## cubic scandium oxide (Ia-3, #206), Sc-vacancy-assisted migration of Sc-site Ti, path: the lowest for long-range travel, charge -2
r2SCAN results
remark: a rival form or path lies close; not checked against measurements
E_m(ΔV/V_0 = -1.5%, hydrostatic strain): 2.988 eV
E_m(ΔV/V_0 = +1.5%, hydrostatic strain): 2.803 eV
activation energy for migration in the most favorable orientation, (001) biaxial strain of -2%: 2.830 eV
activation energy for migration in the most favorable orientation, (001) biaxial strain of +2%: 2.374 eV
migration energy at -1% strain under uniaxial stress along [110], most favorable orientation: 2.900 eV
migration energy at +1% strain under uniaxial stress along [110], most favorable orientation: 2.790 eV

## α-alumina (R-3c, #167), O-vacancy-assisted migration of O-site S, path: the lowest for long-range travel within one plane, charge 0
r2SCAN results
remark: a rival form or path lies close; a doubtful electronic state; not checked against measurements
E_m(ΔV/V_0 = -1.5%, hydrostatic strain): 4.904 eV
E_m(ΔV/V_0 = +1.5%, hydrostatic strain): 4.678 eV
diffusion barrier at -2% equibiaxial strain in the (001) plane: 5.074 eV
diffusion barrier at +2% equibiaxial strain in the (001) plane: 4.432 eV
migration energy at -1% strain under uniaxial stress along [100], most favorable orientation: 4.859 eV
migration energy at +1% strain under uniaxial stress along [100], most favorable orientation: 4.742 eV

## cubic yttrium oxide, Y-vacancy-assisted migration of Y-site Fe, path: the lowest for long-range travel, charge -3
r2SCAN results
remark: a rival form or path lies close; the supercell may bias an open shell's anisotropy; not checked against measurements
E_m(ΔV/V_0 = -1.5%, hydrostatic strain): 2.259 eV
E_m(ΔV/V_0 = +1.5%, hydrostatic strain): 2.354 eV
activation energy for migration in the most favorable orientation, (001) biaxial strain of -2%: 2.016 eV
activation energy for migration in the most favorable orientation, (001) biaxial strain of +2%: 2.220 eV
migration energy at -1% strain under uniaxial stress along [110], most favorable orientation: 2.254 eV
migration energy at +1% strain under uniaxial stress along [110], most favorable orientation: 2.276 eV

## zinc-blende indium phosphide, P-vacancy-assisted migration of P-site As, path: the lowest for long-range travel, charge -1
r2SCAN results
remark: a rival form or path lies close; it may have changed its form; this method missed its lab check
E_m(ΔV/V_0 = -1.5%, hydrostatic strain): 2.192 eV
activation energy for migration in the most favorable orientation, (001) biaxial strain of -2%: 2.131 eV

## rock-salt tantalum carbide (Fm-3m, #225), diffusion of interstitial F, path: the lowest for long-range travel
PBEsol results
remark: not checked against measurements
E_m(ΔV/V_0 = -1.5%, hydrostatic strain): 1.332 eV
E_m(ΔV/V_0 = +1.5%, hydrostatic strain): 1.256 eV
activation energy for migration in the most favorable orientation, (001) biaxial strain of -2%: 1.419 eV
activation energy for migration in the most favorable orientation, (001) biaxial strain of +2%: 1.292 eV
migration energy at -1% strain under uniaxial stress along [100], most favorable orientation: 1.353 eV
migration energy at +1% strain under uniaxial stress along [100], most favorable orientation: 1.294 eV

## alpha-calcium fluoride, diffusion of interstitial N, path: the lowest for long-range travel, charge -1
r2SCAN results
remark: a rival form or path lies close; the supercell may bias an open shell's anisotropy; not checked against measurements
E_m(ΔV/V_0 = -1.5%, hydrostatic strain): 0.625 eV
E_m(ΔV/V_0 = +1.5%, hydrostatic strain): 0.540 eV
activation energy for migration in the most favorable orientation, (001) biaxial strain of -2%: 0.714 eV
activation energy for migration in the most favorable orientation, (001) biaxial strain of +2%: 0.551 eV
migration energy at -1% strain under uniaxial stress along [110], most favorable orientation: 0.620 eV
migration energy at +1% strain under uniaxial stress along [110], most favorable orientation: 0.578 eV

## zinc-blende boron nitride, B-vacancy-assisted migration of B-site Sn, path: the lowest for long-range travel, charge -2
r2SCAN results
remark: not checked against measurements
E_m(ΔV/V_0 = -1.5%, hydrostatic strain): 4.204 eV
E_m(ΔV/V_0 = +1.5%, hydrostatic strain): 4.105 eV
activation energy for migration in the most favorable orientation, (001) biaxial strain of -2%: 4.300 eV
activation energy for migration in the most favorable orientation, (001) biaxial strain of +2%: 4.007 eV
migration energy at -1% strain under uniaxial stress along [110], most favorable orientation: 4.295 eV
migration energy at +1% strain under uniaxial stress along [110], most favorable orientation: 4.083 eV